Calculated properties

HSE06 run on 1T-TaS2 (P-3m1), Cr substituting for Ta, 25% Cr finished: density of states within about 0.4 eV of the Fermi level = 0.249 states/eV per atom, spin polarisation near the Fermi level = 1.02 %, net spin moment of the cell = 2.327 μB, largest spin moment on one atom = 2.834 μB